1. (11-20)-oriented Be1 Se1 surface (P6_3mc): r²SCAN+rVV10 surface energy 0.68 J/m2
2. (0001)-oriented Cu2 Ga1 P3 S3 Si2 Zn1 surface (P3_1): r²SCAN+rVV10 surface energy 0.96 J/m2
3. (11-20)-oriented F6 Na2 Ti1 surface (R3): DFT-r2SCAN surface energy 0.31 J/m2
4. (0001)-oriented O6 Y3 Zr1 surface (R-3): DFT-r2SCAN (remark: may be polar) surface energy 1.10 J/m2
5. Li7MgCu4Ge3Si (R3m), (11-20) surface: r²SCAN+rVV10 surface energy 1.11 J/m2
6. (100)-oriented double perovskite Cs2AgInF6 surface: DFT-r2SCAN surface energy 0.37 J/m2
7. (100)-oriented As3 In1 Sr3 surface (Pnma): r²SCAN+rVV10 surface energy 0.57 J/m2
8. LuHfPt2Sn2 (I-42d), (001) surface: DFT-r2SCAN surface energy 1.57 J/m2
9. CaGa2N2 (P-6m2), (11-20) surface: DFT-r2SCAN surface energy 1.39 J/m2
10. (01-12)-oriented As3 Ga3 Ge1 surface (R3): DFT-r2SCAN surface energy 0.82 J/m2
11. (116)-oriented B2 C2 Y1 surface (I4/mcm): DFT-r2SCAN surface energy 1.82 J/m2
12. (100)-oriented Al1 S3 Y4 surface (Pm-3m): DFT-r2SCAN surface energy 0.74 J/m2
13. (311)-oriented Be2 Co1 Ni1 surface (P4/mmm), NM calculation: DFT-r2SCAN surface energy 3.33 J/m2
14. (110)-oriented Ag4 Ba3 Ga4 surface (Immm): DFT-r2SCAN surface energy 0.64 J/m2
15. Rb2BrCl5 (R-3m), (01-12) surface: r²SCAN+rVV10 surface energy 0.31 J/m2
16. (103)-oriented Ga1 K1 Sb4 surface (Pnma): r²SCAN+rVV10 surface energy 0.58 J/m2
17. Sr2AlRhO6 (Fm-3m), (331) surface: DFT-PBEsol surface energy 1.54 J/m2
18. Nd3ON2 (P-3m1), (01-13) surface: DFT-r2SCAN surface energy 1.12 J/m2
19. GdBiFe2O6 (Pmn21), (210) surface: DFT-r2SCAN surface energy 0.94 J/m2
20. (100)-oriented Cd2 Hg1 Sb4 Zn1 surface (P2_1): DFT-r2SCAN surface energy 0.32 J/m2
21. (01-15)-oriented Re2 Ta1 Ti1 surface (R-3m): DFT-PBEsol surface energy 3.52 J/m2
22. Pd2AgHg (I4/mmm), (301) surface: DFT-PBEsol surface energy 1.39 J/m2
23. (10-14)-oriented As3 Bi4 Sn1 surface (R3m): DFT-r2SCAN surface energy 0.22 J/m2
24. (110)-oriented Pt2 S2 Si1 surface (Pbcn): DFT-r2SCAN surface energy 0.66 J/m2
25. Zn2TeS (Pna21), (010) surface: DFT-r2SCAN surface energy 0.34 J/m2
26. (013)-oriented Mg11 Tm3 surface (Immm): DFT-r2SCAN surface energy 0.89 J/m2
27. (11-1)-oriented Ga1 K1 S2 surface (C2/c): r²SCAN+rVV10 surface energy 0.52 J/m2
28. Ag2Zn2ThSiO4(AsO4)2 (C2/c), (010) surface: DFT-r2SCAN (remark: may be polar) surface energy 0.74 J/m2
29. MgZnSi (Cmmm), (130) surface: DFT-r2SCAN (remark: perhaps lowered by a distortion) surface energy 0.44 J/m2
30. (211)-oriented Be6 Ni2 Si1 surface (I4_1/amd), NM calculation: DFT-r2SCAN surface energy 2.24 J/m2
31. (10-12)-oriented Ag1 Ba1 Cu1 surface (P-6m2): DFT-r2SCAN surface energy 0.69 J/m2
32. (10-12)-oriented C2 Si1 Ti1 surface (P3m1): DFT-r2SCAN (remark: may be polar) surface energy 2.33 J/m2